Calculated properties

Cd2HgS3(100) surface (Cmc21), 6.2 Å film by HSE06 → valence band maximum below the vacuum level 6.4 eV
rocksalt ThC, substitutional P impurity at the C site, 1 in 16 by r2SCAN+D3(BJ) → substitution energy -2.1 eV
GdPd2O4 (I41/a), neutral B in an interstitial position, 28-atom cell by HSE06 → mean density of states in a window of roughly ±0.4 eV centred on EF 0.089 states/eV per atom, DOS spin polarization near EF -36.95 %, maximum site-projected spin moment 6.934 μ_B
SrCaAuAg (F-43m), (110) surface, 10.5 Å film by MS0 → work function 2.5 eV